Neutral F in an interstitial position in Mg$_{3}$Zn$_{5}$S$_{5}$Se$_{3}$ [#156] (48-site supercell) was studied in LC-ωPBE (remark: doubtful), where its net spin moment of the cell equals 0.000 μB and its largest spin moment on one atom equals 0.132 μB.
Within vdW-DF2, Te replacing vanadium in lutetium vanadate [#15] (sublattice concentration 1/4) is found to have a net spin moment of the cell of 1.002 μB and a largest spin moment on one atom of 0.200 μB.
A neutral Ag interstitial in LiCa2AgCl6 [R3] (30-atom cell) was studied in M08-HX (remark: doubtful), where its net spin moment of the cell equals 0.500 μB and its largest spin moment on one atom equals 0.156 μB.
Within GGA-PBEsol, Mo replacing Zn in monoclinic zinc tungsten oxide (sublattice concentration 1/4) (remark: doubtful: the moment doesn't fit the electron count, so bands are partly filled on this k-mesh) is found to have a net spin moment of the cell of 2.463 μB and a largest spin moment on one atom of 1.348 μB.